Simulation summary

PtRe₃Hf₉Si [P6₃/mmc], element: Si by PET-MAD, harmonic, on a structure that the potential relaxed and DFT didn't -> one-dimensional root-mean-square displacement of silicon at 298 K (MLIP) 0.068 Å